DFT results

- K2Li2SeS (space group Imma, No. 74): DFT-PBEsol formation energy -1.23 eV per atom
- BaSr2CaPt (space group P4/mmm, No. 123): DFT-r2SCAN (remark: doubtful) Drude plasma energy (in the basal plane) 2.388 eV, Drude plasma energy (along c) 2.860 eV, resistivity times mean free path, ρλ (in the basal plane) 38.89 10⁻¹⁶ Ω m², resistivity times mean free path, ρλ (along c) 24.83 10⁻¹⁶ Ω m²
- Mg3Ge2ZnO6 (space group Pm, No. 6): rVV10 volume 12.5 Å³ per atom
- Sr2SbBr (space group R-3m): DFT-r2SCAN volume 37.1 Å³ per atom
- Cd2Hg2SeTe3 (space group P3m1, No. 156): DFT-r2SCAN lattice constant a 4.572 Å, lattice constant c 14.98 Å, density 6.658 g/cm³, mean distance to the nearest neighbour 2.778 Å
- Ta2WMo3 (space group P4/mmm, No. 123): DFT (LDA) (remark: doubtful: it includes the strain energy of another functional's geometry) formation energy -0.14 eV per atom
- Sr2H4SeS3 (space group Cm, No. 8), under uniaxial strain of -2% in the [001] direction: r2SCAN+D3(BJ) lattice constant a 14.33 Å, lattice constant b 4.728 Å, lattice constant c 7.928 Å, density 2.648 g/cm³, mean distance to the nearest neighbour 1.694 Å, shortest distance from S to its first shell of neighbours 1.341 Å
- SrCu2SiS4 (space group I-42m), +2.4% biaxial strain in the (001) plane: r2SCAN+D3(BJ)-ATM (remark: without LO-TO splitting) highest zone-center phonon frequency 518 cm⁻¹
- Au2Br3Cl (space group Pm): DFT (LDA) (remark: doubtful: it relaxed to a cell whose proportions differ from the given one's by over 8%) lowest optical phonon at the zone centre (negative if imaginary) 19.97 cm⁻¹
- BaEu3Zn2 (space group P4mm, No. 99): PET-OMat-S (machine-learned potential) lowest optical phonon at the zone centre (negative if imaginary) 31.99 cm⁻¹
- Ti2Ni (space group I4/mmm), +1.2% biaxial strain in the (001) plane: EAM (force field) energy relative to the unstrained cell 0.521 meV/atom, mean in-plane stress, positive in tension 0.471 GPa
- Cu2CdGeS2Te2 (space group C2, No. 5): DFT-r2SCAN mean electron effective mass 0.08 electron masses
- YCuP (space group P-6m2, No. 187): DFT-r2SCAN density of states within about 0.2 eV of the Fermi level 0.425 states/eV per atom, mean Fermi velocity 4.737 10⁵ m/s, Drude plasma energy (mean over directions) 3.916 eV, Drude plasma energy (in the basal plane) 3.994 eV, Drude plasma energy (along c) 3.753 eV, resistivity times mean free path, ρλ (mean over directions) 16.33 10⁻¹⁶ Ω m²
- Y2Ag (space group I4/mcm, No. 140): vdW-DF3-opt1 lowest optical phonon at the zone centre (negative if imaginary) 55.47 cm⁻¹
- LaCoPoO6 (space group P312, No. 149): DFT-r2SCAN mean electron effective mass 1.13 electron masses
- NaFeO6Br (space group P312), on the lattice of NaFeO6I: DFT-PBEsol largest spin moment on one atom 1.790 μB
- TiSnTaS6 (space group P3m1): RPA@r2SCAN (remark: doubtful: it includes the strain energy of another functional's geometry) formation energy -1.07 eV per atom
- GaSb2O4Br (space group P4/mmm, No. 123): DFT-HSE06 volume 14.8 Å³ per atom
- Zr2NiAl8 (space group P4/mmm, No. 123): EAM (force field) elastic constant C44 14.12 GPa, Poisson's ratio (Hill average) 0.421, longitudinal speed of sound in a polycrystal 4.342 km/s, transverse speed of sound in a polycrystal 1.603 km/s, elastic Debye temperature 206.0 K
- Ba2Bi2O2TeS2 (space group C2/m): DFT-r2SCAN (remark: doubtful) hole mass (harmonic mean over directions) 0.606 m_e
- MgCd2BeS4 (space group Pm, No. 6): r2SCAN+D4 lowest optical phonon at the zone centre (negative if imaginary) 38.94 cm⁻¹, mean electronic relative permittivity 4.875, long-wavelength refractive index (mean over directions) 2.208
- SrC2 (space group P4_2/mnm, No. 136): BEEF-vdW lowest optical phonon at the zone centre (negative if imaginary) -63.42 cm⁻¹
- In2Ga2Sb3As (space group P3m1), -1.5% biaxial strain in the (0001) plane: MS-PBEl volume 30.1 Å³ per atom
- GeTiO3 (space group P2_1/m, No. 11): HSE06+BSE binding energy of the lowest direct exciton 0.485 eV, energy of the lowest bright exciton 2.928 eV, refractive index at 589 nm with excitons 2.439